DFT results

Crystal & Space group & System & Theory & Remark & Result \\
\hline
rubidium copper telluride (RbCuTe$_{3}$) & C2/c & (001) surface plane, t$_{film}$ = 11.5 Å & r2SCAN+SOC & - & electronic DOS in a window of about ±0.2 eV centered on the Fermi energy 0.441 states/eV per atom \\
barium gold arsenide (BaAu$_{4}$As$_{2}$) & - & (100)-oriented slab, slab thickness of about 12 Å, indexed in the ordered cell, Au atoms nearest the surface replaced with Ag & BEEF-vdW & - & electronic DOS in a window of about ±0.2 eV centered on the Fermi energy 0.231 states/eV per atom \\
(11-20) intermetallic Ag$_{2}$Cu$_{5}$ surface & R-3m & t$_{film}$ = 6.7 Å & r2SCAN+D3(BJ)-ATM & doubtful & electronic DOS in a window of about ±0.2 eV centered on the Fermi energy 0.317 states/eV per atom \\
(010) intermetallic VMo$_{2}$ surface & Cmcm & t$_{film}$ = 6.5 Å & LDA & doubtful: the k-mesh, or the interpolation on it, may be too coarse & electronic DOS in a window of about ±0.2 eV centered on the Fermi energy 1.202 states/eV per atom \\
hafnium silicide (Hf$_{3}$Si) & I4/mmm & (100) surface plane, t$_{film}$ = 8.2 Å & LDA & - & electronic DOS in a window of about ±0.2 eV centered on the Fermi energy 1.199 states/eV per atom \\
GdOs2 & P63/mmc & (10-10) surface, 9.1 Å film & r²SCAN & doubtful & electronic DOS in a window of about ±0.2 eV centered on the Fermi energy 0.948 states/eV per atom; spin polarization near the Fermi level 26.02 %; maximum site-projected spin moment 7.255 μ_B \\
MoPt2Cu & P4/mmm & - & r²SCAN & - & electronic DOS in a window of about ±0.2 eV centered on the Fermi energy 0.540 states/eV per atom; Fermi-surface average of v$_{F}$ 5.407 10⁵ m/s \\
palladium zinc silicide (Pd$_{6}$ZnSi) & I4/mmm & - & vdW-DF2 & - & electronic DOS in a window of about ±0.2 eV centered on the Fermi energy 0.456 states/eV per atom \\
Ru3NiAl6 & Amm2 & (010) surface, 6.5 Å film & PBEsol & - & electronic DOS in a window of about ±0.2 eV centered on the Fermi energy 0.609 states/eV per atom \\
(001) HfTi$_{4}$C$_{2}$N$_{3}$ surface & C2/m & t$_{film}$ = 14.5 Å & r²SCAN & - & electronic DOS in a window of about ±0.2 eV centered on the Fermi energy 0.308 states/eV per atom \\
(11-20) intermetallic Ru$_{2}$CoNi$_{2}$Al$_{3}$ surface & R3m & t$_{film}$ = 4.1 Å & PBEsol & - & electronic DOS in a window of about ±0.2 eV centered on the Fermi energy 0.954 states/eV per atom; spin polarization near the Fermi level -17.26 %; maximum site-projected spin moment 1.719 μ_B \\
Au5Sn4 & I4/m & (001) surface, 8.1 Å film & PBEsol & doubtful & electronic DOS in a window of about ±0.2 eV centered on the Fermi energy 0.408 states/eV per atom \\
Ta4Mo5 & I4/mmm & (110) surface, 13.6 Å film & HSE06 & - & electronic DOS in a window of about ±0.2 eV centered on the Fermi energy 0.655 states/eV per atom \\
(010) intermetallic NbRu$_{4}$CuAl$_{4}$ surface & Amm2 & t$_{film}$ = 6.3 Å & r²SCAN & - & electronic DOS in a window of about ±0.2 eV centered on the Fermi energy 0.471 states/eV per atom \\
zirconium tantalum carbide (ZrTaC) & - & (110)-oriented slab, slab thickness of about 9 Å, indexed in the ordered cell, C atoms nearest the surface replaced with B & r²SCAN & - & electronic DOS in a window of about ±0.2 eV centered on the Fermi energy 0.579 states/eV per atom \\
Ti2V2GaS8 & Imm2 & (110) surface, 9.7 Å film & PBEsol & - & electronic DOS in a window of about ±0.2 eV centered on the Fermi energy 0.394 states/eV per atom; spin polarization near the Fermi level -35.42 %; maximum site-projected spin moment 1.190 μ_B \\
intermetallic CaAu$_{2}$GaAl & I-4m2 & - & r²SCAN & - & electronic DOS in a window of about ±0.2 eV centered on the Fermi energy 0.443 states/eV per atom \\
YbAl3 & Pm-3m & (311) surface, 7.6 Å film & r²SCAN & doubtful & electronic DOS in a window of about ±0.2 eV centered on the Fermi energy 0.803 states/eV per atom \\
scandium manganese germanide (Sc$_{2}$MnGe$_{2}$) & P4/mbm & (100) surface plane, t$_{film}$ = 13.0 Å & r²SCAN & not the ground state & electronic DOS in a window of about ±0.2 eV centered on the Fermi energy 0.511 states/eV per atom; spin polarization near the Fermi level 1.48 %; maximum site-projected spin moment 4.207 μ_B \\
YbNiAl & P-62m & (10-10) surface, 11.4 Å film & HSE06 & doubtful & electronic DOS in a window of about ±0.2 eV centered on the Fermi energy 0.505 states/eV per atom \\
intermetallic Fe$_{4}$Co$_{4}$PtNi & Amm2 & - & r²SCAN & - & electronic DOS in a window of about ±0.2 eV centered on the Fermi energy 0.747 states/eV per atom; spin polarization near the Fermi level -65.28 %; maximum site-projected spin moment 2.954 μ_B \\
(010) intermetallic MnFe$_{4}$Ni surface & Amm2 & t$_{film}$ = 7.1 Å & HSE06 & - & electronic DOS in a window of about ±0.2 eV centered on the Fermi energy 0.212 states/eV per atom; spin polarization near the Fermi level 5.49 %; maximum site-projected spin moment 4.186 μ_B \\
(100) intermetallic YPt$_{2}$Cu surface & I4/mmm & t$_{film}$ = 4.1 Å & r²SCAN & - & electronic DOS in a window of about ±0.2 eV centered on the Fermi energy 0.481 states/eV per atom \\
Fr2N2Br & C2/m & (010) surface, 9.9 Å film & PBEsol & - & electronic DOS in a window of about ±0.2 eV centered on the Fermi energy 0.740 states/eV per atom \\
(11-20) Si$_{4}$C surface & R-3m & t$_{film}$ = 3.5 Å & PBEsol & doubtful & electronic DOS in a window of about ±0.2 eV centered on the Fermi energy 0.182 states/eV per atom \\
(0001) intermetallic Sc$_{3}$Zr surface & P6$_{3}$/mmc & t$_{film}$ = 5.1 Å & HSE06 & - & electronic DOS in a window of about ±0.2 eV centered on the Fermi energy 1.232 states/eV per atom \\
Sc6Zn5Sn & - & (010) film, about 7 Å thick ({110} on the underlying cubic axes) & r²SCAN & - & electronic DOS in a window of about ±0.2 eV centered on the Fermi energy 0.907 states/eV per atom \\
PtNi2CuAl4 & P4mm & (110) surface, 10.3 Å film & vdW-DF & - & electronic DOS in a window of about ±0.2 eV centered on the Fermi energy 0.373 states/eV per atom \\
(100) intermetallic FeCoPt surface & I4mm & t$_{film}$ = 4.0 Å & r²SCAN & - & electronic DOS in a window of about ±0.2 eV centered on the Fermi energy 0.630 states/eV per atom; spin polarization near the Fermi level -56.15 %; maximum site-projected spin moment 3.129 μ_B \\
full-Heusler MnCu$_{2}$In & - & - & r2SCAN+rVV10 & - & electronic DOS in a window of about ±0.2 eV centered on the Fermi energy 0.328 states/eV per atom; Fermi-surface average of v$_{F}$ 8.371 10⁵ m/s; spin polarization near the Fermi level -19.84 %; maximum site-projected spin moment 4.040 μ_B \\
(110) intermetallic ScAgCuIn surface & F-43m & t$_{film}$ = 6.9 Å & AM05 & - & electronic DOS in a window of about ±0.2 eV centered on the Fermi energy 0.687 states/eV per atom \\
hafnium niobium titanium carbide (Hf$_{2}$Nb$_{3}$TiC$_{6}$) & C2/m & (100) surface plane, t$_{film}$ = 9.5 Å & HSE06 & doubtful & electronic DOS in a window of about ±0.2 eV centered on the Fermi energy 0.355 states/eV per atom \\